Computed values

compound & space group & case & theory & remark & result \\
\hline
cubic aluminum & Fm-3m, cubic & substitutional-interstitial Cu-B pair (Cu on the Al site), 108-site supercell, pair distance 2.11 Å, no shared host neighbors, B coordinated to 5 Al & PBEsol on rescaled r²SCAN geometries & not checked against measurements; may not be converged with the k-mesh & pair binding energy (positive when binding is favorable) 0.023 eV \\
single Ga atom on freestanding monolayer 1H-MoSe2 with one Mo and three adjacent Se atoms removed from the upper face & - & - & rev-vdW-DF2 on r²SCAN+rVV10 geometries & the same calculation in r2SCAN+rVV10 missed its lab check & E_b at the lowest-energy site, relative to the free atom (positive = bound) 2.90 eV; E_TS (through-sheet penetration, free atom = 0) -2.28 eV; energy at the most stable site relative to an adatom on the pristine sheet -1.78 eV; transition-state energy for passing through the sheet, relative to an adatom on the pristine sheet -1.16 eV \\
cubic molybdenum & Im-3m, cubic & complex formed by two interstitial oxygen atoms, supercell: 108 sites, separation: 2.30 Å, shared host neighbors: 2, Mo neighbors of each O: 4 & RPBE on rescaled r²SCAN geometries & not checked against measurements; the interaction reaches far, so further shells and periodic images may matter & pair binding energy (positive when binding is favorable) 0.938 eV \\
cubic copper & Fm-3m, cubic & substitutional-interstitial Mn-B pair (Mn on the Cu site), periodic simulation cell of 108 sites & PBEsol on rescaled r²SCAN geometries & not checked against measurements; the lone B has another site of nearly the same energy & binding energy E_b in the most energetically favorable arrangement identified (positive values indicate attraction) 0.184 eV \\
one C atom on free-standing monolayer h-BN with a four-atom hole (one B and its three neighbours) & - & - & RPBE-D3(0) on r²SCAN+rVV10 geometries & barely checked against measurements & E_b (most stable site, vs. free atom, positive when bound) 5.38 eV; energy relative to an adatom on the pristine sheet, at its deepest site -4.35 eV \\
hexagonal ruthenium & P63/mmc, hexagonal & C-O interstitial pair, 96-site cell, pair separation 2.19 Å, 3 common host neighbours, C with 6 and O with 4 Ru neighbours & PBEsol on rescaled r²SCAN geometries & not checked against measurements; may not be converged with the cell's size & pair binding energy (positive when binding is favorable) -1.509 eV \\
one Se atom on free-standing graphene with a divacancy whose 4 rim atoms are replaced by N & - & - & RPBE-D3(0) on r²SCAN+rVV10 geometries & barely checked against measurements & E_b (most stable site, vs. free atom, positive when bound) 0.66 eV \\
orthorhombic nickel monosilicide & Pnma, orthorhombic & As_Si–C_Ni pair with C off-center, MnP structure type, 96-site cell, separated by 3.41 Å (3.93 Å between the unrelaxed lattice sites), 1 common host neighbour(s), C with 4 Si and 1 Ni neighbours & PBEsol on rescaled r²SCAN geometries & not checked against measurements; may include binding to the vacancy beside C; the interaction reaches far, so further shells and periodic images may matter & pair binding energy (positive when binding is favorable) 0.103 eV \\
system of one Si atom and an unsupported 1H-WS2 monolayer with one vacant S site in its upper face & - & - & r²SCAN+rVV10 & barely checked against measurements & E_b (most stable site, vs. free atom, positive when bound) 3.75 eV; energy relative to an adatom on the pristine sheet, at its deepest site -2.42 eV \\
one Cl atom on unsupported pristine monolayer MoS2 in the 1H phase & - & - & r²SCAN+rVV10 & barely checked against measurements & E_b (most stable site, vs. free atom, positive when bound) 0.83 eV; formation energy at the deepest site with ½ Cl2 as reference 0.46 eV \\
one Sr atom on substrate-free graphene with a V_6 hole (one C6 ring removed) and one F attached to each of its 6 rim atoms & - & - & RPBE on r²SCAN+rVV10 geometries & the same calculation in r2SCAN+rVV10 missed its lab check; a lower state that displaces an atom of the sheet isn't counted & E_b at the lowest-energy site, relative to the free atom (positive = bound) 0.54 eV; energy at the most stable site relative to an adatom on the pristine sheet -0.18 eV \\
unsupported single-layer h-BN containing one N monovacancy (V_N) with a single H atom on it & - & relaxed defect has inequivalent sides, one taken as the top & RPBE-D3(0) on r²SCAN+rVV10 geometries & barely checked against measurements & E_b (most stable site, vs. free atom, positive when bound) 3.92 eV; formation energy at the deepest site with ½ H2 as reference -1.64 eV; energy relative to an adatom on the pristine sheet, at its deepest site -3.88 eV \\